First-principles data

SevenNet-l3i5 (machine-learned potential) gives Gd6Cu2ZnAg3 (I4mm) an elastic stiffness c44 of 23.66 GPa, a ν (Hill average) of 0.347, a longitudinal sound speed in the polycrystalline material of 3.287 km/s, a S-wave velocity of the polycrystalline material of 1.592 km/s and a Debye temperature Θ<sub>D</sub> from the average sound velocity of 185.6 K.
MACE-MPA-0 (machine-learned potential) predicts that orthorhombic Bi<sub>2</sub>WO<sub>6</sub> (bismuth tungsten oxide) (No. 41) ((100) biaxial strain, ε = -1%) has a total energy per atom referenced to zero strain of 1.191 meV per atom and an average in-plane stress (σ<sub>xx</sub> + σ<sub>yy</sub>)/2 (tensile > 0) of -1.353 GPa.